Computed values

* aqueous reaction H3PO4 + Y(OH)2(OYF(OH)(H2O))(H2O) → YF(OH)(OP(O)(OH)2)(H2O) + Y(OH)3(H2O), 1 M undissociated species in pure water, implicit solvent only: r2SCAN-D4/SMD//B3LYP-D4 (remark: checked against only a few measurements) Gibbs energy of reaction at 25 °C -30.5 kJ/mol
* the aqueous reaction HCl + SiF3(OSiH3) → SiF3Cl + SiH3(OH), undissociated molecules at 1 mol/L in pure water, no explicit solvent: PBE0-D3(BJ)/SMD//B3LYP-D4 (remark: checked against only a few measurements) Gibbs energy of reaction at 25 °C 29.7 kJ/mol
* aqueous reaction with reactants NH₃ and SiH(SiH₃)₃ and products Si(NH₂)(SiH₃)₃ and H₂, 1 M undissociated species in pure water, implicit solvent only: LC-ωPBE-D3(BJ)/SMD//B3LYP-D4 (remark: checked against only a few measurements) Gibbs energy of reaction at 25 °C 1.0 kJ/mol
* aqueous reaction with reactants CH₃C(O)OOH and SiH₂(GeH₃)₂ and products CH₃COOH and SiH(OH)(GeH₃)₂, 1 M undissociated species in pure water, implicit solvent only: r2SCAN-D4/SMD//B3LYP-D4 (remark: checked against only a few measurements) Gibbs energy of reaction at 25 °C -392.0 kJ/mol
* the aqueous reaction HF + H3FO6Si4 (SMILES F[Si]12O[SiH]3O[SiH](O[SiH](O3)O1)O2) → H4F2O6Si4 (SMILES O[SiH]1O[SiH]2O[SiH](O1)O[Si](F)(F)O2), undissociated molecules at 1 mol/L in pure water, no explicit solvent: PBE0-D3(BJ)/SMD//B3LYP-D4 (remark: checked against only a few measurements; the continuum hydrates HF too weakly) Gibbs energy of reaction at 25 °C -82.3 kJ/mol
* aqueous reaction with reactants HCl and Ge(OH)₃(OGeH₃) and products GeH₃(OH) and GeCl(OH)₃, 1 M undissociated species in pure water, implicit solvent only: ωB97M-V/C-PCM//B3LYP-D4 (remark: checked against only a few measurements) Gibbs energy of reaction at 25 °C -21.4 kJ/mol
* aqueous reaction with reactants HF and SiH(OH)(SiH₃)₂ and products SiHF(SiH₃)₂ and H₂O, 1 M undissociated species in pure water, implicit solvent only: ωB97M-V/SMD//B3LYP-D4 (remark: checked against only a few measurements; the continuum hydrates HF too weakly) Gibbs energy of reaction at 25 °C -32.0 kJ/mol, electronic energy of reaction -40.6 kJ/mol
* aqueous reaction with reactants HF and Si(OH)(SiH₃)₃ and products SiF(OH)(SiH₃)₂ and SiH₄, 1 M undissociated species in pure water, implicit solvent only: ωB97M-V/SMD//B3LYP-D4 (remark: checked against only a few measurements; the continuum hydrates HF too weakly) Gibbs energy of reaction at 25 °C -133.3 kJ/mol, electronic energy of reaction -126.2 kJ/mol
* the aqueous reaction Si(NH2)(NHSiH3)3 + H2O → SiH3(NH2) + Si(OH)(NH2)(NHSiH3)2, undissociated molecules at 1 mol/L in pure water, no explicit solvent: ωB97M-V/C-PCM//B3LYP-D4 (remark: checked against only a few measurements) Gibbs energy of reaction at 25 °C -44.3 kJ/mol
* aqueous reaction with reactants Si(NH₂)₂(NHSiH₃)₂ and H₂O and products SiH₃(NH₂) and Si(OH)(NH₂)₂(NHSiH₃), 1 M undissociated species in pure water, implicit solvent only: r2SCAN-D4/SMD//B3LYP-D4 (remark: checked against only a few measurements) Gibbs energy of reaction at 25 °C -41.5 kJ/mol
* the aqueous reaction H2O2 + [SiH(OH)(BH3)(SiH3)]⁻ → H2O + [Si(OH)2(BH3)(SiH3)]⁻, undissociated molecules at 1 mol/L in pure water, no explicit solvent: LC-ωPBE-D3(BJ)/SMD//B3LYP-D4 (remark: checked against only a few measurements) Gibbs energy of reaction at 25 °C -432.8 kJ/mol
* aqueous reaction with reactants H₂O₂ and Ge(OH)(GeH₃)₂(SiH₃) and products H₂O and Ge(OH)(GeH₃)(SiH₃)(OGeH₃), 1 M undissociated species in pure water, implicit solvent only: ωB97M-V/C-PCM//B3LYP-D4 (remark: checked against only a few measurements) Gibbs energy of reaction at 25 °C -357.2 kJ/mol
* aqueous reaction with reactants H₂O and SiF(OH)₂(CH₂SiH₃) and products SiH₃(CH₃) and SiF(OH)₃, 1 M undissociated species in pure water, implicit solvent only: ωB97M-V/C-PCM//B3LYP-D4 (remark: checked against only a few measurements) Gibbs energy of reaction at 25 °C -96.8 kJ/mol
* the aqueous reaction H2O + H16OSi10 (SMILES O[SiH]1[SiH]2[SiH2][SiH]3[SiH2][SiH]([SiH2]2)[SiH2][SiH]1[SiH2]3) → H18O2Si10 (SMILES O[SiH](O)[SiH]1[SiH2][SiH]2[SiH2][SiH2][SiH2][SiH]([SiH2]2)[SiH2]1), undissociated molecules at 1 mol/L in pure water, no explicit solvent: ωB97M-V/SMD//B3LYP-D4 (remark: checked against only a few measurements) Gibbs energy of reaction at 25 °C -61.0 kJ/mol, electronic energy of reaction -86.3 kJ/mol
* aqueous reaction with reactants HF and TiF₃(NH₂) and products NH₃ and TiF₄, 1 M undissociated species in pure water, implicit solvent only: DLPNO-CCSD(T)/CBS//B3LYP-D4 plus ωB97M-V/SMD solvation (remark: checked against only a few measurements; the continuum hydrates HF too weakly) Gibbs energy of reaction at 25 °C -71.7 kJ/mol
* the aqueous reaction HCl + SiH2(GeH3)2 → SiH2Cl(GeH3) + GeH4, undissociated molecules at 1 mol/L in pure water, no explicit solvent: DLPNO-CCSD(T)/CBS//B3LYP-D4 plus ωB97M-V/SMD solvation (remark: checked against only a few measurements) Gibbs energy of reaction at 25 °C -66.2 kJ/mol
* reaction HF + [Si(OH)₃(BH₃)]⁻ = SiF(OH)₃ + [BH₄]⁻ (aqueous, as written), 1 M undissociated species in pure water, implicit solvent only: ωB97M-V/C-PCM//B3LYP-D4 (remark: ωB97M-V favors borates' fluorination far too much, to judge by measurements) Gibbs energy of reaction at 25 °C -142.3 kJ/mol
* the aqueous reaction HF + Ge(OH)4 → H2O + GeF(OH)3, undissociated molecules at 1 mol/L in pure water, no explicit solvent: ωB97M-V/SMD//B3LYP-D4 (remark: checked against only a few measurements; the continuum hydrates HF too weakly) Gibbs energy of reaction at 25 °C -21.9 kJ/mol, electronic energy of reaction -28.1 kJ/mol
* the aqueous reaction HF + H8O12Si4 (SMILES O[Si]1(O)O[Si](O)(O)O[Si](O)(O)O[Si](O)(O)O1) → Si(OH)3(OSi(OH)2(OSi(OH)2(OSiF(OH)2))), undissociated molecules at 1 mol/L in pure water, no explicit solvent: PBE0-D3(BJ)/SMD//B3LYP-D4 (remark: checked against only a few measurements; the continuum hydrates HF too weakly) Gibbs energy of reaction at 25 °C -16.8 kJ/mol
* aqueous reaction with reactants SiHF₃ and H₂O and products SiF₃(OH) and H₂, 1 M undissociated species in pure water, implicit solvent only: ωB97M-V/SMD//B3LYP-D4 (remark: checked against only a few measurements) Gibbs energy of reaction at 25 °C -84.9 kJ/mol, electronic energy of reaction -71.4 kJ/mol
* formation of Si(OH)(CH₃)₂(OP(O)(OH)₂) and H₂O from Si(OH)₂(CH₃)₂ and H₃PO₄ in water, 1 M undissociated species in pure water, implicit solvent only: r2SCAN-D4/SMD//B3LYP-D4 (remark: checked against only a few measurements) Gibbs energy of reaction at 25 °C -1.4 kJ/mol
* aqueous reaction with reactants HF and SiH(OH)(PH₂)(SiH₃) and products SiF(OH)(PH₂)(SiH₃) and H₂, 1 M undissociated species in pure water, implicit solvent only: PBE0-D3(BJ)/SMD//B3LYP-D4 (remark: checked against only a few measurements; the continuum hydrates HF too weakly) Gibbs energy of reaction at 25 °C -104.2 kJ/mol
* the aqueous reaction H2O2 + In(OH)2(OGa(OH)2(H2O))(H2O) → In(OH)2(OOH)(H2O) + Ga(OH)3(H2O), undissociated molecules at 1 mol/L in pure water, no explicit solvent: ωB97M-V/C-PCM//B3LYP-D4 (remark: checked against only a few measurements) Gibbs energy of reaction at 25 °C 55.3 kJ/mol
* aqueous reaction with reactants HF and SiH₃(NHSiH₃) and products SiH₃F and SiH₃(NH₂), 1 M undissociated species in pure water, implicit solvent only: ωB97M-V/SMD//B3LYP-D4 (remark: checked against only a few measurements; the continuum hydrates HF too weakly) Gibbs energy of reaction at 25 °C -62.2 kJ/mol, electronic energy of reaction -60.4 kJ/mol